Simulation summary

compound, symmetry, case, method, density of states N(E) averaged over approximately E_F ± 0.4 eV [states/eV per atom]
Nb2SeS, Pmm2, 1/1 superlattice, DFT-PBEsol, 0.591
TiTaMo4, F-43m, -, TM, 0.771